Simulation summary

| Crystal | Space group | System | Theory | Remark | Result |
|---|---|---|---|---|---|
| pristine Si(100) in the p(2×2) buckled-dimer reconstruction after an uptake of 3.4 H atoms nm⁻² | - | recoil ejection of H from the surface, outermost H atom with 1 H-Si bond to the surface, 3.7 eV recoil along the outward surface normal, 1.18 nm² cell, 0 K, single trajectory | r2SCAN molecular dynamics | - | magnetization integrated over the atomic spheres of the H at 2.14 fs 0.00 μB; magnetization integrated over the atomic spheres of the H at 4.94 fs 0.00 μB; magnetization integrated over the atomic spheres of the H at 9.13 fs 0.32 μB; magnetization integrated over the atomic spheres of the H at 15.1 fs 0.36 μB |
| Co(iPr-dad)2 adsorbed on Co/Si-terminated CoSi(100) precovered with 10.2 H per nm² | - | 1.56 nm² cell, iPr-dad: 1,4-diisopropyl-1,4-diazabutadiene | rev-vdW-DF2 | this method missed its lab check on clean surfaces | ΔE_ads (negative for stable adsorption) -1.31 eV |
| gas-phase abstraction Ti(CH3)2Cp2 + H → Ti(CH2)(CH3)Cp2 + H2 | - | - | ωB97M-V//ωB97X-D3(BJ) | this method missed its lab check on activation energies | ΔH‡(298 K) relative to separated reactants on the doublet surface 20.2 kJ mol⁻¹ |
| zincblende SiGe | - | Os-on-Si substitution (Os_Si), an ordered alloy, charge 0, atom: Si with 4 Ge at 2.40 to 2.42 Å, 3.9 Å from the defect | r²SCAN | metastable, as the same atoms form a lower defect | Si Bader charge q (ground state) 0.33 e; change in Si Bader charge relative to the perfect crystal -0.02 e |
| Ir(111)-(2×2) with 0.25 ML of O in fcc sites | - | C atom (bonded to 3 H and C; one of 2 alike) of intact adsorbed iPrOH, adsorbed at a surface density of 0.98 × 10¹⁴ per cm² | PBEsol ΔSCF on r2SCAN+rVV10 geometries | not checked against measurements; the hole is probably overscreened in this small cell | core-level C 1s binding-energy shift (relative to C bonded to 3 H and C in gaseous iPrOH, a mean over 2 such atoms, after adding the adsorbate-free surface's work function) -0.17 eV |
| monoclinic HfO2 | No. 14 | complex of a W-on-Hf substitution and a Mg-on-Hf substitution (W_Hf–Mg_Hf), charge 0, atom: Mg with 7 O at 2.04 to 2.38 Å, part of the defect | PBEsol ΔSCF on r2SCAN geometries | such values missed their lab check, which had only other elements; the frozen core may make Mg's shifts 10 to 20% too large | Mg 2p core-level shift with respect to Mg_Hf in the -2 charge state 0.60 eV |
| Si-site W at the symmetric tilt grain boundary with (114) boundary plane and [1-10] tilt axis in C11b MoSi2 | - | solute on the Si site 1.6 Å away from the interface plane, boundary area of 0.81 nm² per solute atom | r²SCAN | not checked against measurements | E_seg relative to a substitutional site in bulk MoSi2 (negative if bound) -1.31 eV |
| gaseous Ti(C15H27N2)(C7H7) (C15H27N2 has SMILES CC(C)(C)c1nc(C(C)(C)C)c(C(C)(C)C)[n-]1, C7H7 has SMILES C1=CC=C[CH-]C=C1) | - | from a hypothetical P21/c polymorph, 4 formula units per primitive cell, isotypic with the Zr analogue | rev-vdW-DF2 | - | total dipole moment μ_tot 1.89 D; ⟨Ti–N⟩ 2.280 angstrom; ⟨Ti–C⟩ 2.250 angstrom |